Simulation summary

| Compound | System | Theory | r(Os-O) [Å] | Center-to-ligand Os-Cl separation [Å] | Chlorine–osmium–chlorine angle [°] | Cl-Os-O bond angle [°] |
|---|---|---|---|---|---|---|
| gaseous OsOCl2 | name: dichlorooxoosmium | ωB97X-D3(BJ) | 1.621 | 2.200 | 113 | 123 |